- amorphous oxide of In and Zn in the atomic ratio 1:2, O atom (bonded to 4 Zn; 2.72 Å from the defect) at interstitial H (charge -1; as H on metal; nearest metals Zn at 1.7 Å, Zn at 1.7 Å, Zn at 2.6 Å, Zn at 2.7 Å and Zn at 2.9 Å): HSE06 on r²SCAN geometries (remark: such values missed their lab check; a learned potential made the glass; usually not the lowest form at this charge; includes a lasting rearrangement of the glass) C_Q(¹⁷O) 2.84 MHz
- Si-Si bond cleavage in SiH2(SiH3)-SiH3 (a cluster model of silicon) by OH⁻ in aqueous solution, 6 further explicit waters, etchant at 1 mol/L, associative path: LC-ωPBE-D3(BJ)/SMD//B3LYP-D4 (remark: this method missed its lab check) activation free energy at 25 °C (largest rise from the reactants or any earlier minimum) 73.2 kJ mol⁻¹, common logarithm of the transition-state theory (TST) rate per bond per second in 1 molar etchant at 25 °C 0.0
- gallium phosphide GaP, Te–Si defect pair (TeP–SiGa), charge +1, spin 1/2, about C3v symmetry, nucleus: P with 4 Ga at 2.36 Å, 5.52 Å from the atom with the most spin, mean of 3 alike: DFT-HSE06 (remark: this charge is never the stable one; the isotropic part lacks core polarization) ³¹P Fermi contact hyperfine constant 44.0 MHz, b(³¹P) (A∥ = a + 2b) 3.26 MHz
- hydroxylated wurtzite ZnO(10-10), with 3.0 terminal OH, 3.0 bridging OH and 3.0 H2O per nm², reaction O-H* + GaMe3 → O-GaMe2* + CH4 (first ligand exchange), 1.34 nm² cell: r²SCAN+rVV10 Bader charge of the reacting H atom at the transition state 0.42 e, Bader charge of the reacting Ga atom at the transition state 1.48 e, Bader charge of the reacting C atom at the transition state -0.46 e
- reaction Ni(CH2CHCH2)(Cp)* → Ni(Cp)* + CH2CHCH2* on Ni/Si-terminated NiSi(010) (axes b < a < c): optB88-vdW//rev-vdW-DF2 (remark: the same calculation in rev-vdW-DF2 missed its lab check) Ea from the adsorbed reactant 0.02 eV, ETS − E(gas-phase reactant) -2.55 eV
- pristine tungsten (110) substrate, surface W atom (bonded to H and 10 W, and to C of the adsorbate; level with the adsorbate-free surface's top heavy atom; one of 2 alike) beside the adsorbed product of the step NMe2* → MeN=CH2* + H* (earlier: NMe2 is adsorbed alone), coverage 0.88 per nm²: PBEsol ΔSCF on r²SCAN+rVV10 geometries (remark: its lab check passed, but had no case like this; the product may have lower forms) W 4f7/2 binding energy (referenced to the Fermi level, calibrated to one measured line) 31.27 eV, W 4f7/2 binding energy shift relative to the substrate peak -0.12 eV
- hafnium oxide HfO2 in Pca2_1, Ti–F defect pair (TiHf–FO), charge -1, spin 1, on the O site with 3 Hf at a mean 2.10 Å, about C1 symmetry, nucleus: Hf with 7 O at 2.06 to 2.29 Å, 3.48 Å from the atom with the most spin: PBEsol on HSE06 geometries (remark: the electron may be partly the host's own) Voronoi spin population of the atom 0.011 electrons
- amorphous oxide of In and Ga in the atomic ratio 2:1, O atom (bonded to 2 In and 1 Ga; 2.70 Å from the defect) at interstitial H (charge -1; as a hydroxyl; nearest metals Ga at 2.4 Å, In at 2.5 Å, In at 2.7 Å, In at 2.9 Å and In at 3.0 Å): LAK on r²SCAN geometries (remark: such values missed their lab check; a learned potential made the glass; the structure isn't a minimum in HSE06; it may ionize in a larger cell; metals trap two of the electrons, and in HSE06 such forms are almost never as stable as charge +1) C_Q(¹⁷O) 4.03 MHz
- second transition state in the aqueous cleavage of the Si-O bond of SiF-O at a corner of the cube Si8O12, whose other corners bear H (a cluster model of SiO2) by F⁻, 3 further explicit waters, etchant at 1 mol/L, associative path; at this point: Si-O breaks: B3LYP-D4/C-PCM d(Si–O) for the bond to the leaving group 2.627 angstrom, unsigned wavenumber of the imaginary mode 52 cm^-1
- SiO2 (amorphous, dried, strained and exposed Si, free OH: 1.4/nm²), surface Si atom (bonded to 4 O, and to C of the adsorbate; 1.4 Å below the adsorbate-free surface's top heavy atom) beside intact adsorbed (benzene)(1,3-cyclohexadiene)ruthenium, coverage 0.69 per nm²: r²SCAN on r²SCAN+rVV10 geometries (remark: one small patch, and a learned potential made the glass; the surface is metastable, as it has a lower form) atoms-in-molecules (AIM) charge on Si in the ground state 3.16 e, Q_Bader of Si (final state, incl. core-hole charge) 2.99 e
- Ce-doped polar orthorhombic ZrO2 (Pca2₁) with Ce on 12.5% of cation sites, (111) film at +2% biaxial strain, one quasi-random Zr28Ce4O64 cell, uniform polarization reversal through the tetragonal structure: HSE06 on r²SCAN+rVV10 geometries (remark: not checked against measurements; probably an upper bound) energy barrier to polarisation reversal, ΔEb 14.6 meV per formula unit
- interfacial Ge dangling bond (O₂Ge back-bonds) at the Ge(001)/GeO2 interface, structural model 2, 1.1 Å into the amorphous GeO2 from interface 1, total charge 0, reaction: Ge-H + H2O → Ge-OH + H2: DFT-HSE06 (remark: one path at one site in one model; an end point may not be fully relaxed; more than one step, with one saddle converged; the path dips below its end; not checked against measurements) reverse reaction barrier 0.97 eV
- alpha-quartz GeO2, H–vacancy defect pair (H_{i}–Va_{O}), charge +1, C1 symmetry, local vibrational mode: the highest of 4, mainly a stretch of O-H: RPBE at r²SCAN's lattice (remark: rough, as the stretch pulls hard on its neighbours) harmonic wavenumber ν̃ 3157 cm^-1
- clean In0.5Ga0.5As(110) surface, etch step *AsH + HCl(g) → Cl (on 1 In) + *AsH-H (HCl splitting its H-Cl bond; once the site has reacted with 1 HCl), 1.46 nm² cell: r²SCAN+rVV10 (remark: the alloy is an ordered stand-in; charges from the smooth valence density) Bader charge of the reacting In atom at the transition state 1.13 e, Bader charge of the reacting As atom at the transition state -0.12 e, Bader charge of the reacting Cl atom at the transition state -0.56 e, Bader charge of the reacting H atom at the transition state 0.10 e
- gaseous GeF3Cl, name: chlorotrifluorogermane: binary-encounter-Bethe (BEB) theory on G0W0 levels//ωB97X-D3(BJ) (remark: not checked against measurements) electron energy E_max at peak ionization cross section 97 eV
- 2H-MoS2 in P6_3/mmc, P–C defect pair (PS–CS), 2H polytype, at the measured lattice, charge -1, atom: Mo with 1 C at 2.01 Å, 4 S at 2.38 to 2.39 Å and 1 P at 2.43 Å, 2.0 Å from the defect: r²SCAN ΔSCF (remark: such values missed their lab check, which had only other elements) Mo 3d core-level shift (CLS) referenced to the ideal bulk crystal -0.83 eV, Mo 3d initial-state CLS vs. defect-free bulk -0.86 eV, final-state contribution to the Mo 3d core-level shift relative to the perfect crystal 0.03 eV
- shorted FeCAP made of (001)-oriented Pca21 ZrO2 and W(110) electrodes, 8 cation planes thick, bcc W strained to fit the film, abrupt single-domain model, polarization counted from cubic fluorite, with 1 O removed for each outermost cation at its top interface, polarized away from the top interface: HSE06 band edges on the r²SCAN+rVV10 line-up (remark: this method missed its lab check) electron barrier height for polarization directed away from the interface 1.70 eV, conduction-band offset from the electrode Fermi level (P toward the interface) 2.33 eV, hole barrier height for polarization directed away from the interface 3.86 eV, p-type Schottky barrier with polarisation pointing towards the interface 3.23 eV
- gaseous SiCl3(hfac), name: trichloro(hexafluoroacetylacetonato)silane: G0W0@ωB97X-D3(BJ)//ωB97X-D3(BJ) (remark: not checked against measurements) negative of the energy of occupied level 29 relative to vacuum, counted from the highest, degenerate levels grouped 25.8 eV, negative of the energy of occupied level 30 relative to vacuum, counted from the highest, degenerate levels grouped 26.2 eV, negative of the energy of occupied level 31 relative to vacuum, counted from the highest, degenerate levels grouped 27.0 eV, negative of the energy of occupied level 32 relative to vacuum, counted from the highest, degenerate levels grouped 33.7 eV, negative of the energy of occupied level 33 relative to vacuum, counted from the highest, degenerate levels grouped 38.7 eV
- silicon-doped GaP (F-43m) with a dopant concentration of 3.9×10²⁰ atoms/cm³ (1.56% of the gallium replaced), periodic array of neutral dopants, at the undoped r2SCAN lattice, no spin-orbit coupling: TASK on r²SCAN geometries (remark: the same calculation in HSE06 missed its lab check) computed energy gap change due to doping, between the band edges of host character -0.063 eV
- Si2N2O (amorphous), reaction Si-O + CH3OH → Si-OCH3 + H-O of one molecule with one Si-O bond, at one 1.63 Å bond picked for a low transition state and for a low product, with the attacked Si bonded to 3 O and 1 N, and the leaving O to 2 Si at an angle of 120° to the bond: r²SCAN+rVV10 (remark: a learned potential made the glass) zero-point contribution to the precursor-state energy (referenced to the gas-phase molecule and pristine glass) 0.13 eV
- monoclinic ZrO2, Ta–Ca defect pair (TaZr–CaZr), charge -2, spin 1/2, about C1 symmetry, nucleus: O with 3 Zr at 2.10 to 2.31 Å and 1 Ta at 2.24 Å, 2.24 Å from the atom with the most spin: r²SCAN on HSE06 geometries (remark: in a test radical the isotropic part was over 25% off the all-electron value) ¹⁷O isotropic hyperfine coupling constant -3.23 MHz, axial component of the ¹⁷O hyperfine tensor, (A∥ − A_iso)/2 -3.50 MHz
- clean AlN(10-10) surface, ordered monolayer of the phosphonic acid C4H11O3P (R-PO(OH)2 → RPO3H* + H*, R = butyl, H* on a surface anion), 4.32 molecules per nm², 2 per cell: BEEF-vdW on rev-vdW-DF2 geometries (remark: not checked against measurements; protons moved, so the layer isn't quite the equation's product; the molecules pull a cation off the surface, and may etch it) reaction energy per molecule relative to the uncoated surface and gas-phase molecules (negative = favorable) -5.50 eV
- adsorbed Au monomer at a type-B step (triangular microfacet) on Ru(0001): transition-state theory on PBEsol (remark: the same calculation in r2SCAN+rVV10 missed its lab check on barriers) terrace site-to-site jump frequency per path at 25 °C 8.2e+09 s⁻¹, terrace site-to-site jump frequency per path at 100 °C 2.2e+10 s⁻¹
- a free-standing (001) film of 6 cation layers cut from monoclinic (P21/c) HfO2, 2×1 cell, bare, doped with 1 Ca for Hf and 1 O vacancy per 53 Å² cell, dopants in the outermost cation layer: r²SCAN on r²SCAN+rVV10 geometries (remark: the same calculation in r2SCAN+rVV10 missed its lab check) segregation energy per Ca atom from the film center, negative if favored -2.542 eV per Ca
- a Si dangling bond (backed by three Si) near the interface of Al2O3 on Si(001), 0.5 Å into the Si from interface 2, the lower (001) face of Si against Al2O3, total charge 0, reaction: Si• + HCl → Si-Cl + H: DFT-HSE06 (remark: one path at one site in one model; an end point may not be fully relaxed; not checked against measurements) reaction energy from isolated reactants to isolated products 0.51 eV
- Ru segregant at the coincidence interface between Rh(111) and β-Si3N4(0001), one solute atom per 1.56 nm², matched at 25:3 surface cells, rotated by 30°, Si3N4 strained by 2% and 2%: DFT-r2SCAN (remark: this method missed its lab check; an idealized interface, with no sites tried inside the Si3N4; the host has moments that may be an artifact; the fracture surfaces are metastable; includes a transfer of charge that parted faces wouldn't have) free-surface minus interface segregation energy per solute atom (Rice-Wang, negative = embrittling), with the solute on the Si3N4 fracture surface 1.44 eV, ΔW_sep/A, solute on the Si3N4 fracture surface 0.15 J m⁻²
- amorphous InGaZnO4 (cooled at 270 K/ps), O atom (bonded to 3 In and 1 Zn; to 4 In and 1 Zn without the defect; 3.03 Å from the defect) at an O vacancy with one H 3.5 Å away (charge -1; as H on metal; the missing O was bonded to 1 In and 3 Zn; the metals nearest to the vacant site are In at 1.6 Å, In at 1.8 Å, Zn at 2.0 Å, Zn at 3.6 Å and In at 3.9 Å): DFT-r2SCAN (remark: not checked against measurements; a learned potential made the glass; metals trap two of the electrons, and in HSE06 such forms are almost never as stable as charge +1; includes a lasting rearrangement of the glass; without the cell's charged background, about 0.2 eV higher per unit of positive charge; with the core hole its sign may differ) initial-state contribution to the O 1s binding energy shift from the average over O atoms in the defect-free film 0.27 eV, initial-state contribution to the O 1s binding energy shift, referenced to the same atom with no defect present 0.07 eV
- near-interface Ga_Hf in an a-HfO2/a-In3GaZn2O8 stack, 2.0 Å into the amorphous HfO2 from interface 2, at a site bonded to 7 O: HISS (remark: one site in one model; shallow levels aren't counted) energetically favored charge state with the Fermi level at the top of the valence band of amorphous In3GaZn2O8 1 e, equilibrium charge state at EF = EC in a-In3GaZn2O8 -1 e
- antipolar Pbca phase of HfO2 with Nd substituted on 6.25% of the cation sites and 1.56% of the O sites vacant for charge compensation, clamped to the polar phase's (111) plane at -2% biaxial strain, in its own lowest orientation, one quasi-random Hf30Nd2O63 cell: HSE06 on r²SCAN+rVV10 geometries (remark: not checked against measurements; 4f levels left out) highest occupied state relative to that of the polar Pca2_1 film (anion alignment) -0.06 eV, conduction band minimum relative to that of the polar Pca21 film (aligned at the anions) -0.41 eV
- surface reaction SiH2I2_ad → SiH2I_ad + I_ad on Si-terminated NiSi2(111) in the presence of 7.8 coadsorbed Cl per nm², 1.15 nm² cell: optB88-vdW//rev-vdW-DF2 (remark: the same calculation in rev-vdW-DF2 missed its lab check on clean surfaces' barriers; the surface itself rearranges; the layer rearranges into a higher form than its reference, and a lower one may exist; the barrier may be too high, as the path starts above the reactants' lowest state) reverse activation energy relative to the separately adsorbed products 0.97 eV
- C in Fd-3m, Ge on C's site next to interstitial C, charge -1, spin 1/2, about Cs symmetry, nucleus: C with 3 C at 1.33 to 1.44 Å and 1 Ge at 2.08 Å, part of the defect, 1.33 Å from the atom with the most spin: DFT-HSE06 ¹³C Fermi contact term a -26.6 MHz, ¹³C anisotropic hyperfine parameter b (A∥ = a + 2b) -2.20 MHz, Voronoi spin population of the atom 0.001 electrons, s-projected spin magnetization within the atom's PAW sphere -0.004 electrons, site-projected net spin of p character (PAW sphere) -0.014 electrons
- 4H-SiC in P63mc, Sc on Si's site next to a vacancy of C, on the hexagonal site of C and the quasi-cubic site of Si, net spin 0 μB at charge -1 and 1 μB at charge -2: DFT-HSE06 (remark: the spin is unsure; a lower electronic state was found; such barriers missed their lab check, and real ones can be far lower) ΔEb for electron capture, q = -1 (classical, from potential energy curves along the configuration coordinate) 0.00 eV, Marcus barrier for conduction-band electron capture by the -1 charge state 0.00 eV